| formula | symmetry | case | method | remark | result |
|---|---|---|---|---|---|
| Cu3Ni2(10-11) | R-3m, no. 166 | film thickness 6.4 Å | GGA-PBEsol | - | work function 4.81 eV |
| La2HfZrO7 | Imma | - | MACE-MPA-0 (machine-learned potential) | - | transverse speed of sound in a polycrystal 3.508 km/s; elastic Debye temperature 477.5 K |
| Al3C3Sc | P63/mmc, no. 194 | Si_Al (4-fold site), site fraction 1/18 | LAK | doubtful: it includes the strain energy of another functional's geometry | substitution energy 0.71 eV |
| SnSe2 | P6222 | (11-20) surface, 10.0 Å film | r²SCAN+D3(BJ) | doubtful: it includes the strain energy of another functional's geometry | surface energy 0.38 J/m2 |
| AlGaInN3(010) | Cm, no. 8 | film thickness 14.7 Å | LDA | - | electron affinity 4.14 eV |
| IrSi2Ti | Pmn21, no. 31 | - | PET-MAD-S 1.6 (machine-learned potential) | - | volume 14.1 Å³/atom |
| GeO4Ti(010) | Cmmm, no. 65 | film thickness 6.5 Å | LAK | - | ionization potential 8.27 eV |
| CGeSi | P3m1, no. 156 | C_Ge⁰ (next to 4 C), relative to the pure elements, supercell of 24 atoms | r²SCAN | doubtful: it includes the strain energy of another functional's geometry | formation energy 3.51 eV |
| As2Se3 | C2/m, no. 12 | 2D slab, 1-layer-thick film | LDA | - | cleavage energy 0.34 J/m2 |
| Cl4GaLi | C2/m, no. 12 | - | PBE+D3(BJ) | - | lattice constant a 11.76 Å; lattice constant b 3.544 Å; lattice constant c 6.126 Å; density 2.898 g/cm³; mean distance to the nearest neighbour 2.388 Å; β of the conventional cell 101.4 ° |
| AlNbRu2(110) | P4/mmm, no. 123 | film thickness 6.6 Å | GGA-PBE | - | density of states within about 0.2 eV of the Fermi level 0.792 states/eV per atom |
| Co2NiSi2V(100) | Pmn21, no. 31 | film thickness 7.3 Å | GGA-PBE | - | work function 4.68 eV |
| CrNiO4 | C2/m, no. 12 | 2D slab, 1-layer-thick film | LDA | - | cleavage energy 0.39 J/m2 |
| Be3MgO4(010) | Cm, no. 8 | film thickness 7.1 Å | HSE06@PBE | - | calculated smallest direct gap 5.555 eV |
| AgCd2AlTe4 | Pmm2 | Br substituting for Te (next to 1 Ag, 1 Al and 2 Cd), 1 in 16 | r²SCAN | - | density of states within about 0.4 eV of the Fermi level 0.086 states/eV per atom |
| C15 W2Zr | - | Sc_Zr, Sc doping level: 12.5% | r²SCAN | - | density of states within about 0.4 eV of the Fermi level 0.493 states/eV per atom |